First-principles data

formula, space group, theory, max. thickness-shear k² [%], "highest transverse thin-film piezoelectric coefficient e_31,f [C m⁻²]", energy-harvesting figure of merit FOM_max [GPa]
Mn6O7F5, Cm, r²SCAN+U and HSE06, 0.9, 0.18, 0.34